Simulation summary

compound & space group & system & method & remark & result \\
\hline
FePd8CuNi & Cm & - & HSE12s & doubtful: the cells may be in different spin or electronic states, so their differences needn't come from the stated change & electronic density of states near the Fermi level (within about 0.4 eV) 0.353 states/eV per atom; degree of spin polarisation around EF -46.78 %; maximum local spin moment 3.732 Bohr magnetons \\
monoclinic cadmium iodide (CdI3) & C2 & neutral Ar at an interstitial site (Ar_i), 32-atom cell & HSE06 hybrid DFT & - & computed max. energy gap near EF 2.722 eV; computed occupied-unoccupied gap 2.722 eV \\